Calculated properties

Within r²SCAN+rVV10, the (011) surface of Cu2ZnIn2S5 (C222) is found to have an ionization potential of 5.29 eV. Within r2SCAN, Cs5Te3 (121) (I4/m) is found to have an ionization potential of 2.75 eV. Within r2SCAN, K2NiF4-type Ba2ZrO4 (001) is found to have an ionization potential of 3.90 eV. Within r2SCAN, Ga2GeO5 (110) (Pnnm) is found to have an ionization potential of 7.91 eV.